Calculated properties

compound & symmetry & system & functional & remark & result \\
\hline
PbZn4S3Se2 & Imm2, No. 44 & - & PBEsol & doubtful & direction-averaged hole mass mh (harmonic mean) 0.334 m0 \\
Rb2GeBr3Cl2I & P1, No. 1 & - & LDA & - & direction-averaged hole mass mh (harmonic mean) 0.861 m0 \\
GaScN2 & P-3m1 & - & rev-vdW-DF2 & doubtful & direction-averaged hole mass mh (harmonic mean) 0.333 m0 \\
SiCl3 & R-3, No. 148 & - & optB88-vdW & doubtful & direction-averaged hole mass mh (harmonic mean) 2.347 m0 \\
Lu2SeO5 & Aem2 & - & r²SCAN+rVV10 & - & direction-averaged hole mass mh (harmonic mean) 1.932 m0 \\
TiSeO & P31, No. 144 & using the GeSeO cell parameters & PBEsol & - & direction-averaged hole mass mh (harmonic mean) 0.945 m0; C11 -10.87 GPa; C12 -6.21 GPa; C13 -16.90 GPa; C33 22.20 GPa \\
AgNCO & Cmcm, No. 63 & pressure: 8 GPa & GLLB-SC & - & direction-averaged hole mass mh (harmonic mean) 0.971 m0 \\
Ga2Al3AsSb4 & Cm, No. 8 & uniaxial strain ∥ [010]: +2% & mBJ & - & direction-averaged hole mass mh (harmonic mean) 0.188 m0 \\
C4Cl4S3 & P-1 & at 1 GPa & r²SCAN+D3(BJ) & - & direction-averaged hole mass mh (harmonic mean) 3.389 m0 \\
In2Al3As4Sb & Imm2, No. 44 & - & WC & doubtful & direction-averaged hole mass mh (harmonic mean) 0.124 m0 \\
ZrFe2Sn & Fm-3m & - & r2SCAN & - & direction-averaged hole mass mh (harmonic mean) 0.360 m0; G_VRH 115.8 GPa; Young's modulus E in the Hill approximation 287.9 GPa; C11 340.4 GPa; C12 109.7 GPa \\
Al7P6Sb & Cm & - & BEEF-vdW & - & direction-averaged hole mass mh (harmonic mean) 0.369 m0 \\
hexagonal HgO & - & uniaxial [11-20] strain of +2%, laterally clamped & LDA & doubtful & direction-averaged hole mass mh (harmonic mean) 1.975 m0 \\
Mg3P2O8 & Cmce, No. 64 & +2% (001) biaxial strain, out-of-plane dimension fixed & r2SCAN & doubtful & direction-averaged hole mass mh (harmonic mean) 2.530 m0 \\
1T-SnSe2 & - & biaxially strained by +1.5% in the (10-10) plane & rev-vdW-DF2 & doubtful: the gap is so narrow that the bands may be inverted & direction-averaged hole mass mh (harmonic mean) 0.679 m0 \\
NaHgN3O6 & R3, No. 146 & - & rSCAN & doubtful & direction-averaged hole mass mh (harmonic mean) 2.136 m0 \\
Mg3Zn3S5Se & P1, No. 1 & uniaxial strain ∥ [100]: -1.2% & PBEsol & - & direction-averaged hole mass mh (harmonic mean) 0.594 m0; E(ε) − E(0) 0.643 meV per atom; uniaxial tensile stress (negative in compression) -0.746 GPa \\
Pb4O2TeSe & Amm2, No. 38 & - & SG4 & - & direction-averaged hole mass mh (harmonic mean) 0.407 m0 \\
Mg2HfZrN4 & P2/m & +2% biaxial strain in the (001) plane, other dimensions held & rev-vdW-DF2 & - & direction-averaged hole mass mh (harmonic mean) 0.496 m0 \\
SiH4 & C2/c & at 2 GPa & r²SCAN+D3(BJ) & - & direction-averaged hole mass mh (harmonic mean) 1.040 m0 \\
Mg2Al2Se5 (magnesium aluminum selenide) & P-3m1, No. 164 & - & SCAN+rVV10 & - & direction-averaged hole mass mh (harmonic mean) 0.685 m0 \\
Al4Ge4Te3S & Pm, No. 6 & - & r²SCAN+rVV10 & - & direction-averaged hole mass mh (harmonic mean) 0.415 m0 \\
UO2Cl2 & R-3m & - & rVV10 & - & direction-averaged hole mass mh (harmonic mean) 2.426 m0; G_VRH 15.35 GPa; Young's modulus E in the Hill approximation 39.68 GPa; C11 96.40 GPa; C12 42.10 GPa \\
C6Al2Cl10N2S4 & P-1, No. 2 & uniaxial strain ∥ [001]: +2% & LDA & doubtful & direction-averaged hole mass mh (harmonic mean) 2.647 m0 \\
Pb4ZnSeTe4 & R3m, No. 160 & - & r2SCAN & - & direction-averaged hole mass mh (harmonic mean) 0.513 m0 \\
LaH2Br & R-3m, No. 166 & - & TASK & - & direction-averaged hole mass mh (harmonic mean) 0.584 m0 \\
Ga2TaSbO8 & Cmmm & - & mBJ & - & direction-averaged hole mass mh (harmonic mean) 1.944 m0 \\
Pb3ZnSSe3 & Amm2 & - & PBEsol & doubtful: the gap is so narrow that the bands may be inverted & direction-averaged hole mass mh (harmonic mean) 0.188 m0 \\
GeH3BCl5NSi & P21/m, No. 11 & pressure: 1 GPa & LDA & - & direction-averaged hole mass mh (harmonic mean) 1.900 m0 \\
CaSeF & C2/m & - & AM05 & - & direction-averaged hole mass mh (harmonic mean) 2.606 m0 \\
CsLuCdSe3 & Cmcm & - & PBEsol & - & direction-averaged hole mass mh (harmonic mean) 0.430 m0 \\
C23H12F3NO6Te4 & P-1 & - & MS-B86bl & - & direction-averaged hole mass mh (harmonic mean) 2.010 m0 \\